DFT results

Within TASK, interstitial H near the orthorhombic HfO2(100)/amorphous SiO2 interface (host a-SiO2, depth from interface 1: 1.9 Å, bonded neighbors: 1 O at q = +1, 1 Si at q = -1) (remark: one site in one model; its depth differs with its charge; the same calculation in HSE06 missed its lab check) is found to have a position of the +1/-1 level above the valence-band top of orthorhombic HfO2 of 3.51 eV.